Simulation summary

Q: What does vdW-DF-cx give for polar orthorhombic HfO₂ (1 0 0) in Pca2₁ (thickness t = 7.8 Å) (remark: doubtful: it includes the strain energy of another functional's geometry)?
A: The E_surf is 1.75 J m-2.

Q: What does PET-OMat-S (machine-learned potential) give for monoclinic Ta₂Mo₂AsP₃ (0 1 0) in Cm (thickness t = 5.0 Å)?
A: The E_surf is 2.28 J m-2.

Task: estimate the r²SCAN result for cubic PdSe₂ (0 1 0) in Pa3̄ (thickness t = 6.4 Å).
Answer: E_surf 0.23 J m-2

Q: What does GGA-PBEsol give for tetragonal CuO (1 0 1) in P4₂/mmc (thickness t = 10.1 Å)?
A: The E_surf is 0.76 J m-2.

Task: estimate the r²SCAN result for the (11-20) surface of Ca2NI in R-3m (7.5 Å film) (remark: doubtful: it includes the strain energy of another functional's geometry).
Answer: E_surf 0.63 J m-2

Task: estimate the GGA-PBE result for trigonal TiMoC (112̄0) in P3m1 (thickness t = 4.5 Å).
Answer: E_surf 2.93 J m-2

Q: What does LDA give for orthorhombic In₃P₂As (1 0 0) in Imm2 (thickness t = 8.3 Å)?
A: The E_surf is 0.72 J m-2.

Task: estimate the rSCAN result for B1 PbSe (0 0 1) (thickness t = 12.5 Å).
Answer: E_surf 0.21 J m-2

Task: estimate the EAM (force field) result for L12 NiAu₃ (1 1 1) (thickness t = 9.1 Å).
Answer: E_surf 1.04 J m-2

Task: estimate the MACE-MPA-0 (machine-learned potential) result for ZnO (101̄0) (thickness t = 8.4 Å).
Answer: E_surf 0.88 J m-2

Q: What does GGA-PBE give for MnP-type IrSi (0 0 1) in Pnma (thickness t = 9.5 Å)?
A: The E_surf is 2.15 J m-2.

Q: What does GGA-PBE give for hexagonal CdZn₂Se₃ (101̄0) in P6₃mc (thickness t = 7.1 Å) (remark: doubtful: it includes the strain energy of another functional's geometry)?
A: The E_surf is 0.29 J m-2.

Task: estimate the r²SCAN result for anti-rutile Ti₂N (0 0 1) (thickness t = 4.6 Å).
Answer: E_surf 2.83 J m-2

Q: What does GGA-PBE give for trigonal Fe₂PtNi₉ (0001) in P3̄m1 (thickness t = 6.2 Å)?
A: The E_surf is 2.12 J m-2.

Task: estimate the GGA-PBEsol result for orthorhombic Ag₂CuSn (1 0 0) in Pmn2₁ (thickness t = 6.9 Å).
Answer: E_surf 0.85 J m-2

Task: estimate the PET-OMat-S (machine-learned potential) result for monoclinic Ga₄AlAs₅ (0 1 0) in Cm (thickness t = 4.0 Å).
Answer: E_surf 0.47 J m-2